Q: What does ωB97M-V/SMD//B3LYP-D4 give for the first transition state in the aqueous oxidation of the Si-Si bond of SiH(NH2)2-SiH3 (a cluster model of silicon-rich nitride) by HO2⁻ (3 further explicit waters, etchant at 1 mol/L, multistep oxidation; at this point: Si-O forms)?
A: The bond order (Wiberg) of the Si–Si linkage to the departing fragment is 0.95, the intrinsic atomic orbital (IAO) charge on the Si center is 1.08 e, the IAO partial charge of the leaving silicon atom is 0.33 e and the bond order (Wiberg) of the nascent Si–O bond is 0.10.

Task: estimate the ωB97M-V/SMD//B3LYP-D4 result for INT1 on the aqueous pathway for F⁻ scission of the Si–Si bond of the silicon model cluster Si(OH)₃–SiH₂SiH₃ (3 further explicit waters, etchant at 1 mol/L, associative path; at this point: adduct).
Answer: bond order (Wiberg) of the Si–Si linkage to the departing fragment 0.84, intrinsic atomic orbital (IAO) charge on the Si center 1.58 e, IAO partial charge of the leaving silicon atom 0.07 e and WBI(Si–F, new bond) 0.44

Q: What does ωB97M-V/SMD//B3LYP-D4 give for the intermediate in the aqueous oxidation of the Si-Si bond of SiH(OSiH3)(SiH3)-SiH3 (a cluster model of silicon's native oxide) by H2O2 with HF (3 further explicit waters, etchant at 1 mol/L, its parts already together, multistep oxidation; at this point: adduct)?
A: The bond order (Wiberg) of the Si–Si linkage to the departing fragment is 0.95, the intrinsic atomic orbital (IAO) charge on the Si center is 0.66 e and the IAO partial charge of the leaving silicon atom is 0.33 e.

Task: estimate the ωB97M-V/SMD//B3LYP-D4 result for the first transition state in the aqueous oxidation of the Si-Si bond of Si(OH)₃-SiH₂F (a cluster model of silicon) by H₂O₂ (3 further explicit waters, etchant at 1 mol/L, multistep oxidation; at this point: Si-O forms and H transfer).
Answer: bond order (Wiberg) of the Si–Si linkage to the departing fragment 0.87, intrinsic atomic orbital (IAO) charge on the Si center 1.48 e and IAO partial charge of the leaving silicon atom 0.82 e

Task: estimate the ωB97M-V/SMD//B3LYP-D4 result for the first transition state in the aqueous cleavage of the Si-Si bond of Si(NH2)3-SiH3 (a cluster model of silicon-rich nitride) by F⁻ (3 further explicit waters, etchant at 1 mol/L, associative path; at this point: Si-F forms).
Answer: bond order (Wiberg) of the Si–Si linkage to the departing fragment 0.90, intrinsic atomic orbital (IAO) charge on the Si center 1.39 e, IAO partial charge of the leaving silicon atom 0.31 e and bond order (Wiberg) of the nascent Si–F bond 0.15

Task: estimate the ωB97M-V/SMD//B3LYP-D4 result for the third transition state in the aqueous oxidation of the Si-Si bond of SiHF2-SiH3 (a cluster model of silicon) by ClO⁻ (3 further explicit waters, etchant at 1 mol/L, multistep oxidation; at this point: Si-O forms, Si-Si breaks and O-Cl breaks).
Answer: bond order (Wiberg) of the Si–Si linkage to the departing fragment 0.70, intrinsic atomic orbital (IAO) charge on the Si center 1.40 e and IAO partial charge of the leaving silicon atom 0.33 e

Task: estimate the ωB97M-V/SMD//B3LYP-D4 result for the intermediate in the aqueous cleavage of the Si-Si bond of SiF3-SiH2BH3⁻ (a cluster model of boron-doped silicon) by F⁻ (3 further explicit waters, etchant at 1 mol/L, associative path; at this point: adduct) (remark: continuum solvation is poor at so high a charge).
Answer: bond order (Wiberg) of the Si–Si linkage to the departing fragment 0.91, intrinsic atomic orbital (IAO) charge on the Si center 1.63 e and IAO partial charge of the leaving silicon atom 0.23 e